Ge2C3 (space group C2/m) (constrained to the Si2C3 lattice) was studied in GW (G0W0@r2SCAN), where its calculated electronic band gap equals 1.13 eV.

BaLa3Pd (space group I4mm) was studied in r2SCAN, where its calculated electronic band gap equals 0.00 eV.